Simulation summary

Formula & Symmetry & Theory & Remark & Result & lab value \\
\hline
AlGeSe & R-3m & HSE06 with spin-orbit coupling where it matters, at 300 K & - & electron density-of-states effective mass (HSE06) 1.72 m₀ & - \\
K (110)/Y2SiO5 (20-1) contact & - & r2SCAN+rVV10 with HSE06 band edges & this method failed a lab check: a barrier's change between two metals on one substrate & Schottky barrier to the conduction band 1.58 eV; Schottky barrier to the valence band 4.98 eV & - \\
Ba3P4 (110)/ZnO (0001)B interface, fit 3 & - & r2SCAN+rVV10 & - & separation work 1.58 J/m2; minimum interfacial distance 2.19 Å & - \\
Al (100)/SrCaSn (101) interface, fit 3 & - & r2SCAN+rVV10 & this method failed a lab check: work of separation & separation work 1.27 J/m2 & - \\
hexagonal MoTe2 (0001)/TeO3 (0001) heterojunction & - & r2SCAN+rVV10 with HSE06 band edges & - & valence band step from TeO3 to MoTe2 2.37 eV; conduction band step from TeO3 to MoTe2 0.435 eV & - \\
ScAlCO & R-3m & HSE & - & computed bandgap energy 1.18 eV & - \\
Fm-3m HfN(100) on C2/m Lu2Si2O7(110), fit 2 & - & r2SCAN+rVV10 & this method failed a lab check: work of separation & separation work 1.77 J/m2 & - \\
ZnCN2 (110)/InGaP2 (100) [zincblende (110)] heterojunction & - & r2SCAN+rVV10 with HSE06 band edges & - & valence band step from InGaP2 to ZnCN2 -1.71 eV; conduction band step from InGaP2 to ZnCN2 1.43 eV & - \\
Pa-3 SrN2O6(100) on F-43m AlAs(100) & - & r2SCAN+rVV10 with HSE06 band edges & - & valence band step from AlAs to SrN2O6 -4.40 eV; conduction band step from AlAs to SrN2O6 -0.597 eV & - \\
Fm-3m Al(100) on R-3m CuCrO2(1-102) & - & r2SCAN+rVV10 & this method failed a lab check: work of separation & separation work 1.58 J/m2 & - \\
Fd-3m Ge(100) on R-3m LaCuO2(01-12) & - & r2SCAN+rVV10 with HSE06 band edges & - & valence band step from LaCuO2 to Ge 2.38 eV; conduction band step from LaCuO2 to Ge -0.767 eV & - \\
Al0.25In0.75As/InP0.625As0.375 heterojunction, pseudomorphic on InP(001) & - & HSE06+SOC & - & conduction band step from Al0.25In0.75As to InP0.625As0.375 -0.0556 eV; valence band step from InP0.625As0.375 to Al0.25In0.75As 0.133 eV; computed band gap of Al0.25In0.75As 0.878 eV; computed band gap of InP0.625As0.375 0.956 eV & - \\
Fm-3m Al(111) on Pnna BiTaO4(100), fit 2 & - & r2SCAN+rVV10 with HSE06 band edges & this method failed a lab check: a barrier's change between two metals on one substrate & Schottky barrier to the conduction band 1.16 eV; Schottky barrier to the valence band 3.06 eV & - \\
P21/m Ta2Se3(10-1) on P-3m1 Pr2O2Se(0001) & - & r2SCAN+rVV10 & this method failed a lab check: work of separation & separation work 0.803 J/m2 & - \\
P63/mmc Mg(10-10) on I-42m Cu2ZnGeS4(103), fit 3 & - & r2SCAN+rVV10 with HSE06 band edges & this method failed a lab check: a barrier's change between two metals on one substrate & Schottky barrier to the conduction band 0.383 eV; Schottky barrier to the valence band 1.28 eV & - \\
Ag (111)/SrMoO4 (101) interface, fit 3 & - & r2SCAN+rVV10 & - & minimum interfacial distance 2.44 Å; interface dipole 1.30 eV & - \\
Hf2Pr2O7/GaN interface & - & dielectric-dependent PBE0 & a learned potential made the glass; 4f levels left out & computed energy gap of the insulator 5.47 eV & - \\
Lu on SiGe(001) & - & r²SCAN & - & interface energy -2.91 J/m2 & - \\
L12 Fe3Ge & - & r²SCAN & - & total magnetic moment per atom 1.95 μB per atom & saturation moment per atom 1.65 μB (cubic L1_2 (ε1), 0 K) \\
2L-CrTe2 & - & r2SCAN+rVV10 & - & normal stiffness per unit area 88.4 GPa/nm; tangential stiffness 22.0 GPa/nm; vertical separation Δz from the lower layer's top atom to the upper layer's bottom atom 3.00 Å & - \\
Na (110)/TiH2 (101) interface & - & r2SCAN+rVV10 & - & separation work 0.863 J/m2; minimum interfacial distance 2.23 Å; work function difference (Na minus TiH2) -1.15 eV & - \\
BP (110)/Dy2O3 (110) heterojunction & - & r2SCAN+rVV10 with HSE06 band edges & 4f levels left out & valence band step from Dy2O3 to BP 2.72 eV; conduction band step from Dy2O3 to BP -0.819 eV & - \\
ZnFe2O4 (100)/Cu2CdSiTe4 (001) interface & - & r2SCAN+rVV10 & - & separation work 1.07 J/m2; minimum interfacial distance 1.85 Å; interface dipole 1.36 eV & - \\
hexagonal GaN (0001)A/cubic HfO2 (111) heterojunction, fit 2 & - & r2SCAN+rVV10 with HSE06 band edges & - & valence band step from HfO2 to GaN 1.23 eV; conduction band step from HfO2 to GaN -1.00 eV & the interface of GaN with HfO2: valence band offset 0.5 eV (GaN's edge is the higher, ALD film, XPS), conduction band offset 1 eV (HfO2's edge is the higher, plasma-enhanced ALD film, in situ XPS/UPS) \\
W0.25Mo0.75Te2/SnS2 van der Waals heterostructure & - & r2SCAN+rVV10 & unreliable, as it has next to no gap & binding energy E_b 14.7 meV/Å^2; d_interlayer 3.65 Å; interface dipole -0.0909 eV & - \\
WO3 (001)/SrMoO4 (001) heterojunction & - & r2SCAN+rVV10 with HSE06 band edges & - & valence band step from SrMoO4 to WO3 0.608 eV; conduction band step from SrMoO4 to WO3 -2.91 eV & - \\
P-4m2 InGaAs2(100) [zincblende (110)] on F-43m BN(110) & - & r2SCAN+rVV10 & - & separation work 0.262 J/m2; minimum interfacial distance 3.09 Å; interface dipole 0.106 eV & - \\
AgAlSe2 (110)/RbTbSe2 (10-11) heterojunction & - & r2SCAN+rVV10 with HSE06 band edges & 4f levels left out & valence band step from RbTbSe2 to AgAlSe2 0.107 eV; conduction band step from RbTbSe2 to AgAlSe2 -0.119 eV & - \\
Al (111)/SrSn2As2 (0001) interface & - & r2SCAN+rVV10 & - & separation work 0.655 J/m2; minimum interfacial distance 2.81 Å; work function difference (Al minus SrSn2As2) 0.333 eV & - \\
hexagonal Si3N4 (10-10)/LaN (100) interface & - & r2SCAN+rVV10 & - & separation work 3.02 J/m2; minimum interfacial distance 1.71 Å; interface dipole 2.87 eV & - \\
Au (100)/RuSb2 (101) contact & - & r2SCAN+rVV10 with HSE06 band edges & this method failed a lab check: a barrier's change between two metals on one substrate & Schottky barrier to the conduction band 0.351 eV; Schottky barrier to the valence band 0.170 eV & - \\
IrO2 (110)/ZnIn2Te4 (100) contact & - & r2SCAN+rVV10 with HSE06 band edges & this method failed a lab check: a barrier's change between two metals on one substrate & Schottky barrier to the conduction band 0.856 eV; Schottky barrier to the valence band 0.590 eV & - \\